Computed values

Calculations on the oxygen vacancy adjacent to a carbon dopant on an aluminum site in sapphire (alumina) (net spin 1 μB at charge +2 and 0 μB at charge +1) with DD-r2SCAN (remark: one charge is never the lowest (negative U); a lower electronic state was found; one vibration describes it poorly; such values missed their lab check) yield a Huang–Rhys factor S for relaxation in charge state +2 from the geometry of charge state +1 of 25, a ħω_eff, charge state q = +2, along the +2/+1 configuration coordinate of 106 meV, a Huang–Rhys factor S for relaxation in charge state +1 from the geometry of charge state +2 of 57, a ħω_eff, charge state q = +1, along the +2/+1 configuration coordinate of 59 meV, an emission FWHM at 0 K for electron capture in charge state +2 of 0.59 eV and a free-to-bound emission linewidth at 0 K (hole capture in charge state +1) of 0.67 eV.

With PBEsol on HSE06 geometries, we obtain for the indium vacancy adjacent to a tungsten dopant on an indium site in IGZO (InGaZnO<sub>4</sub>) (space group P2/m) (Ga and Zn ordered in rows, charge -1, spin 1/2, on the In site with 6 O at a mean 2.19 Å and the In site with 6 O at a mean 2.19 Å, about C1 symmetry, nucleus: O with 1 W at 1.92 Å, 1 Ga at 1.96 Å and 1 In at 2.23 Å, 1.92 Å from the atom with the most spin) (remark: sensitive to the k-mesh) an a<sub>iso</sub>(¹⁷O) of -1.32 MHz, a ¹⁷O anisotropic HFCC A<sub>aniso</sub> (A∥ = A<sub>iso</sub> + 2A_aniso) of -5.39 MHz, a nuclear quadrupole coupling constant of ¹⁷O of 2.77 MHz and a spin-up minus spin-down electron count in the atom's Voronoi cell of 0.050 electrons.

With RPBE, we obtain for a single Ag adatom at a close-packed step of Ta(110) (remark: the same calculation in r2SCAN+rVV10 missed its lab check on barriers) a terrace migration energy for hopping, upper terrace of 0.246 eV, an E<sub>d</sub> for hopping along the lower side of the step edge of 0.235 eV, a step-down diffusion barrier via the hopping mechanism, relative to the upper-edge site of 0.364 eV and an Ehrlich–Schwoebel barrier for hopping (step-descent saddle energy minus terrace saddle energy) of 0.284 eV.

Calculations on an O atom (bonded to 3 Ga; 3.73 Å from the defect) at interstitial H (charge +1; as a hydroxyl; nearest metals Ga at 2.4 Å, Ga at 2.4 Å, Zn at 2.4 Å, Ga at 2.8 Å and Zn at 3.1 Å) in a-InGaZnO (In:Ga:Zn = 1:4:1) with HSE06 on r2SCAN geometries (remark: such values missed their lab check; a learned potential made the glass; the sign means little, as η is near 1) yield a ¹⁷O C_Q of 3.37 MHz.

Calculations on B on C's site next to Mg on Si's site in 4H-SiC (space group P63mc) (on the quasi-cubic site of C and the quasi-cubic site of Si, net spin 1 μB at charge +2 and 2 μB at charge +1) with HSE06 + one-dimensional multiphonon theory (remark: it has rearranged away from the named sites; one charge is never the lowest (negative U); the same atoms are lower as another defect; from an extrapolated curve; other routes probably dominate; such values missed their lab check badly, and real capture can be far faster) yield a direct nonradiative multiphonon electron capture cross section at T = 300 K, initial charge state +2 of 1.6e-20 cm², a direct nonradiative multiphonon electron capture cross section at T = 150 K, initial charge state +2 of 9.2e-21 cm², a direct nonradiative multiphonon electron capture cross section at T = 450 K, initial charge state +2 of 4.6e-20 cm², an electron capture coefficient C<sub>n</sub> at 300 K by direct multiphonon capture, initial charge state +2 of 3.2e-13 cm³/s, an apparent activation energy for thermally activated electron capture, from σ<sub>n</sub>(T) near 300 K, capture at charge +2 of 0.05 eV and a hole trapping cross-section at 300 K, direct multiphonon mechanism, trap charge +1 before capture of 4.6e-23 cm².

With DFT-HSE06, we obtain for an O atom (bonded to 2 Si at 1.60 to 1.73 Å with an angle of 137°; 3.7 Å from the defect's centre; 0.2 Å into the amorphous SiO2 from the interface) at a regular Si-Si bond with added H (charge -1; 0.3 Å into the amorphous SiO2 from the interface) in a stack of SiO<sub>2</sub>-covered Si(001) (remark: one small model of the interface; the passivant doesn't stay bonded at the defect) an oxygen partial atomic charge (IAO scheme, ground state) of -0.95 e.

Calculations on the elementary step WO<sub>2</sub>Cl<sub>2</sub>* → WO<sub>2</sub>Cl* + Cl* on tetragonal WSi<sub>2</sub>(112) (Si termination) with N(CH<sub>3</sub>)<sub>2</sub> pre-adsorbed at 4.0 per nm² (1.24 nm² cell) with harmonic transition-state theory on optB88-vdW//rev-vdW-DF2 (remark: the same calculation in rev-vdW-DF2 missed its lab check on clean surfaces' barriers; the saddle has no imaginary mode on a rigid slab; the surface itself rearranges; the layer rearranges into a higher form than its reference, and a lower one may exist; any barrier to entering the layer is left out; may be too fast, as any rise to the separated fragments isn't counted) yield a log10 of the reactive sticking coefficient at 300 °C, neglecting site blocking by the layer of -0.1.

Calculations on the reaction Ni(CH2CHCH2)2* → Ni(CH2CHCH2)(CH2CHCH)* + H* on Ni/Si-terminated NiSi(111) precovered with 2.6 N(CH3)2 per nm² (1.16 nm² cell) with RPBE//rev-vdW-DF2 (remark: the layer rearranges into a higher form than its reference, and a lower one may exist; the reactant is unbound in this method, so this means little) yield an activation energy (E<sub>a</sub>) relative to the adsorbed reactant state of 0.89 eV.

With DFT-r2SCAN, we obtain for an O atom (neighbours Ga at 1.83 Å (which has 4 O), Ga at 1.85 Å (4 O), Ga at 1.86 Å (5 O); 2.79 Å from the defect) at an O vacancy (charge +2; the missing O was bonded to 2 Ga; nearest metals Ga at 2.5 Å, Ga at 2.9 Å, Ga at 3.2 Å, Ga at 3.4 Å and Ga at 3.6 Å) in am-Ga<sub>2</sub>O<sub>3</sub> (remark: not checked against measurements; a learned potential made the glass; includes a lasting rearrangement of the glass; without the cell's charged background, about 0.2 eV higher per unit of positive charge; with the core hole its sign may differ) an initial-state ΔBE(O 1s) vs. the O mean in the defect-free film of 0.92 eV and an initial-state chemical shift of the O 1s XPS binding energy from the same atom's defect-free value of 0.87 eV.

Calculations on an erbium dopant on a bismuth site in BiSbTe<sub>3</sub> (space group P2/m) (an ordered alloy) with r2SCAN+rVV10 with HSE06 band edges (remark: this method missed its lab check) yield an only stable charge state of 0.00 e.

With PBEsol on rescaled r2SCAN geometries, we obtain for migration of the fluorine interstitial in hafnium diboride (HfB<sub>2</sub>) (space group P6/mmm) (remark: not checked against measurements) a diffusion barrier in the (001) plane without zero-point correction of 1.38 eV and a migration energy E<sub>m</sub> within the (001) plane including r2SCAN ZPE of 1.34 eV.

With RPBE on r2SCAN geometries, we obtain for the recoil ejection of HfF5 from the surface of rearranged form of amorphous HfO2 with F, then modified (added HF: 1.7 per nm²) (kick along the outward normal to the group HfF5 as a whole with ligands that it shared with its neighbours, which has 1 Hf-O and 4 F-Hf bonds to the surface and whose Hf lies 1.84 Å below the highest atom, 1.19 nm² cell at 0 K) (remark: not checked against measurements; a learned potential made the glass) an energy cost of removing a neutral HfF<sub>5</sub> group with both fragment and surface held rigid of 11.45 eV.

Calculations on a tantalum dopant on a zirconium site in ordered Hf<sub>0.5</sub>Zr<sub>0.5</sub>O<sub>2</sub> (space group P2<sub>1</sub>) (an ordered alloy) with DD-RSH-CAM (remark: this method missed its lab check) yield a lowest charge state that is stable of -3 e.

With ωB97M-V/SMD//B3LYP-D4 with no outer waters, we obtain for aqueous-phase [Ge(C<sub>6</sub>H<sub>4</sub>NO<sub>2</sub>)(OH)<sub>4</sub>]− (octahedral, singlet, ligand bound by 1 carboxyl O and 1 ring N; ligand, in any protonation state: picolinate) a Ge IAO atomic charge of 1.65 e, an intrinsic atomic orbital charge on the picolinate ligand of -0.44 e, an average intrinsic atomic orbital (IAO) charge per OH ligand of -0.55 e and a most positive H atomic charge (IAO) of 0.386 e.

Calculations on interstitial iridium in α-quartz silica (charge +2, spin 1/2, about C1 symmetry) with r2SCAN on HSE06 geometries yield a summed spin population Σρ(Ir) of 0.84 electrons, a summed spin population Σρ(O) of 0.16 electrons and a summed spin population Σρ(Si) of 0.00 electrons.

Calculations on the reaction Ni(CH3N(CH3)CH2C(CH3)O)(dmap)* → Ni(dmap)* + CH3N(CH3)CH2C(CH3)O* on Ni(111) (dmap: 1-dimethylamino-2-propoxide) with optB88-vdW//rev-vdW-DF2 (remark: the same calculation in rev-vdW-DF2 missed its lab check; no saddle was found on the path) yield a forward barrier on the proposed reaction coordinate, measured from the adsorbed reactant of 0.57 eV.

With TASK on r2SCAN+rVV10 geometries, we obtain for a shorted capacitor of polar (Pca21) ZrO2 (111) between Ru(0001) electrodes (6 cation planes thick, hcp Ru strained to fit the film, abrupt single-domain model, polarization counted from cubic fluorite, with 1/2 O removed for each outermost cation at its top interface, at the top electrode) (remark: the same calculation in r2SCAN+rVV10 missed its lab check; includes any change in the interface's bonding) a ferroelectric modulation of the electron barrier height (polarisation away from minus towards the electrode) of 0.01 eV.

With r2SCAN+rVV10, we obtain for the etch step (*N)2(*NH)SiBr + H2O(g) → (*N)2(*NH)Si(OH) + HBr(g) (H2O replacing Br) on β-Si3N4(0001) with 6.0 NH2 and 6.0 NH per nm² (1.50 nm² cell) a calculated initial thin-slab band gap including surface states of 3.93 eV and a calculated electronic gap of the thin product slab (surface states included, no gas-phase products present) of 3.67 eV.

With ωB97X-D3(BJ), we obtain for gas-phase protolytic ligand exchange between HfF<sub>4</sub> and CH<sub>3</sub>CH(CH<sub>3</sub>)OH forming Hf(CH<sub>3</sub>CH(CH<sub>3</sub>)O)F<sub>3</sub> and HF an entropy change from separated reactants to the transition state on the singlet potential energy surface at 298 K and 1 bar of -169.6 J/(mol K) and a ZPE contribution to ΔH‡ relative to the separated reactants on the singlet surface of -1.7 kJ/mol.

With optB86b-vdW on r2SCAN geometries, we obtain for migration of the sodium interstitial in ditungsten carbide (W<sub>2</sub>C) (space group P-31m) (remark: not checked against measurements) an E<sub>m</sub> in the (001) plane of 1.48 eV, a barrier to long-range 3D migration of 2.91 eV and a solution energy at the highest saddle point, relative to bulk Na of 7.64 eV.

With RPBE//rev-vdW-DF2, we obtain for hydrogen transfer from adsorbed SiH<sub>3</sub>Br to the Si-terminated HfSi(210) surface (b < c < a setting) to form adsorbed SiH<sub>2</sub>Br (remark: it probably has a faster way to split) an activation energy (E<sub>a</sub>) relative to the adsorbed reactant state of 0.31 eV and an apparent activation barrier, referenced to the gas-phase reactant of -0.51 eV.

With HSE06-D3(BJ)//r2SCAN+rVV10, we obtain for the reaction Pd(CH3CN)2* + 2 Cl* → Pd vacancy + PdCl2(CH3CN)2(g) at a top Pd atom (originally bonded to 4 Cl) on (110) facet of α-PdCl<sub>2</sub> (1.55 nm² cell) (remark: not checked against measurements; a state may be metastable) a ΔE<sub>des</sub> of the etch product of 3.39 eV.

Calculations on an O atom (bonded to 1 In and 2 Zn; 2.97 Å from the defect) at an O vacancy (charge 0; the missing O was bonded to 2 In and 1 Ga; nearest metals In at 1.3 Å, In at 1.9 Å, Ga at 2.6 Å, Zn at 3.1 Å and In at 3.9 Å) in a-InGaZnO (In:Ga:Zn = 4:1:1) with HSE06 on r2SCAN geometries (remark: such values missed their lab check; a learned potential made the glass) yield a ¹⁷O C_Q of 5.00 MHz.

With transition-state theory with Eckart tunneling on ωB97M-V//ωB97X-D3(BJ), we obtain for the homogeneous gas reaction Ta(CH<sub>3</sub>O)<sub>5</sub> + F → Ta(CH<sub>3</sub>O)<sub>4</sub>(HCHO) + HF (abstraction by F) (remark: not checked against measurements; in ωB97M-V at 300 °C it's limited by collisions, so only an upper bound; overstated, as the saddle lies below the reactants) a log₁₀[k<sub>∞</sub>(100 °C)/(cm³ molec⁻¹ s⁻¹)] of -9.3, a log₁₀[k<sub>∞</sub>(200 °C)/(cm³ molec⁻¹ s⁻¹)] of -9.2, a log₁₀[k<sub>∞</sub>(300 °C)/(cm³ molec⁻¹ s⁻¹)] of -9.2 and a log₁₀[k<sub>∞</sub>(400 °C)/(cm³ molec⁻¹ s⁻¹)] of -9.2.

With ωB97X-D3(BJ), we obtain for the adduct Cu(acac)2·(CH3)2NNH2 preceding the gas-phase protolysis to Cu(CH3N(CH3)NH)(acac) + Hacac (doublet; Hacac: acetylacetone (enol), acac: acetylacetonate) a S<sub>rel</sub> (298 K, 1 bar, separated reactants as zero) of -172.7 J/(mol K), a Hirshfeld group charge Q of the atoms originating from the first reactant of -0.04 e and a net spin population on the first reactant fragment of 1.00.

Calculations on an As_2O≡Ga• centre near the interface of Al<sub>2</sub>O<sub>3</sub> on cation-terminated In<sub>0.5</sub>Ga<sub>0.5</sub>As(001) (0.5 Å into the In0.5Ga0.5As from interface 1, the upper cation-terminated (001) face of In0.5Ga0.5As against Al2O3, total charge 0, reaction: among the atoms of Ga-H + HCl, a step that breaks Cl-H and forms In-Cl, Al-O and H-H) with RPBE (remark: one path at one site in one model; the H2 is bound to the site; the start is hardly a minimum; not checked against measurements) yield an E(initial) w.r.t. isolated passivated site (q = 0) + gas-phase HCl of 0.79 eV.

Calculations on a substitutional carbon defect (C_O) near the interface of bixbyite In<sub>2</sub>O<sub>3</sub>(001) capped with amorphous Al<sub>2</sub>O<sub>3</sub> (6.2 Å into the bixbyite In2O3 from interface 1) with DFT-HSE06 (remark: one site in one model; includes a wider rearrangement of the stack; an unsure charge correction; its depth differs with its charge; this method missed its lab check) yield an ε(+6/+2) above E<sub>V</sub> of bixbyite In<sub>2</sub>O<sub>3</sub> of 2.41 eV.

Calculations on an In atom (bonded to 6 O at 2.13 to 2.26 Å) in amorphous In-Ga-Zn oxide (In:Ga:Zn = 3:1:1) (defect-free, quenched sample 6) with HSE06 on r2SCAN geometries (remark: such values missed their lab check, which had only other elements; a learned potential made the glass) yield an indium-115 quadrupolar coupling C_Q of 136 MHz.

With r2SCAN + harmonic transition-state theory, we obtain for migration of the boron interstitial in dinickel silicide (Ni<sub>2</sub>Si) (space group Pnma) (in the fastest direction, along [010], under 1 bar each of B2H6 and H2, as if the solution stayed dilute and no compound formed) (remark: not checked against measurements; reaching this path from the most stable site may cost more) a log10 P (permeability in atoms/m/s, T = 100 °C) of -7.8, a log10 P (permeability in atoms/m/s, T = 400 °C) of 7.8 and a log10 P (permeability in atoms/m/s, T = 800 °C) of 15.2.

With RPBE//rev-vdW-DF2, we obtain for the reaction W(CH3)Br4* → WBr4* + CH3* on W(110) (remark: this method puts whole depositions too far uphill) a reaction energy with each species adsorbed separately of -0.71 eV.

Calculations on interstitial H in non-crystalline In-La oxide of metal ratio In:La = 5:1 (Fermi level at the conduction band minimum, against ½H2) with DFT-r2SCAN (remark: a learned potential made the glass; not checked against measurements) yield a formation energy spread (1σ) over sites at charge +1 of 0.27 eV and a standard deviation of E<sub>form</sub> across sites for q = -1 (only the hydride included at q = -1) of 0.37 eV.

With r2SCAN+rVV10, we obtain for the ligand transfer O* + MoF6 → O-MoF5* + F*, which hands F to a top Sn atom (originally bonded to 5 O) on clean rutile SnO<sub>2</sub>(110) surface (1.29 nm² cell) (remark: sensitive to the slab's thickness) a change in zero-point energy on adsorption, before reaction of 0.06 eV and a zero-point energy correction to the reaction energy, from separated reactants to product of 0.02 eV.